Simulation summary

rhombohedral B3 V1 (R-3m, No. 166) was studied in PET-MAD-S 1.6 (machine-learned potential), where its volume per atom equals 7.8 Å³ per atom.

Within DFT (r2SCAN), orthorhombic B4 Co2 Nb1 (Immm, No. 71) is found to have a volume per atom of 8.4 Å³ per atom.